First-principles data

When Ge2N2O [#36] (+1% [010] uniaxial strain) is calculated with PET-MAD-S 1.6 (machine-learned potential), the energy relative to the unstrained cell is 0.600 meV/atom and the uniaxial stress, positive in tension is 1.410 GPa.